Computed values

* otherwise bare Si(001)-2×1 surface with a full top layer of Sb atoms, neutral S atom on Si's site, 2.36 nm² cell: rev-vdW-DF2//r²SCAN+rVV10 (remark: r2SCAN+rVV10 missed its lab check; its electronic state is in doubt; may include the trapping of the dopant's carrier; the dopant has lost some of that site's bonds) ΔE_seg (L9 → L2), <0 favourable -0.70 eV